Calculated properties

- Ba4IrO7(001) surface in P-1: r²SCAN (remark: on (001), C next to Ba, H to O) dissociative adsorption barrier of gas-phase CH4 with the functional used in this calculation 0.43 eV, energy barrier for CH4 dissociation from the molecularly adsorbed state with the chosen functional 0.63 eV, transition-state energy for CH4 dissociation with the trial's functional 0.43 eV, energy of CH4 fragments coadsorbed on neighboring sites, in the trial's functional 0.28 eV